Task: estimate the GGA-PBEsol result for In3S4 (C2/m).
Answer: ωln 16.7 meV, defect-free London length λL 69 nm, clean-limit coherence length 1089 nm and twice the first moment of the Eliashberg function α²F(ω) 183 meV²